## tetragonal AgSn<sub>3</sub> [P4/mmm]
HSE06 hybrid DFT results
lowest optical phonon at the zone centre (negative if imaginary): -27.63 cm⁻¹

## HfSnSSe3 [Cm]
MN15-L results
hole mass (harmonic mean over directions): 0.613 m_e